First-principles data

CaMg3H8 in Immm, no. 71, P = 4.5 GPa / PBE+D3(BJ) / volume: 10.2 Å³/atom
Pb2Si3C3Sn2 in R3m, no. 160 / DFT (LDA) / volume: 18.3 Å³/atom
V4ZrN5 in R-3m, no. 166 / PET-OMat-S (machine-learned potential) / volume: 9.4 Å³/atom
InAl3P2As2 in Pmm2 / GFN1-xTB (tight binding) / volume: 22.7 Å³/atom